β-tin(IV) nitride, +2% (11-20) biaxial strain / RPBE+D3 / calculated band gap Eg 0.0 eV; vs experimental value: unstrained Sn3N4 (γ, spinel, Fd-3m): band gap 1.55 eV
MgGeHf2O6 [R3] / LDA+U / calculated band gap Eg 3.0 eV